DFT results

Calculations on Ba3SrO4 (Amm2) with AM05 (remark: doubtful: the cell and its end members may not have kept one structure) yield a BaO–SrO mixing energy (P42/mnm endmembers as reference) of 7.996 meV atom⁻¹. Calculations on orthorhombic BaSrO2 (Cmmm) with MACE-MPA-0 (machine-learned potential) (remark: doubtful: the cell and its end members may not have kept one structure) yield a BaO–SrO mixing energy (P42/mnm endmembers as reference) of 3.542 meV atom⁻¹. Calculations on BaSr3O4 (Amm2) with WC (remark: doubtful: it includes the strain energy of another functional's geometry) yield a BaO–SrO mixing energy (P42/mnm endmembers as reference) of 9.282 meV atom⁻¹.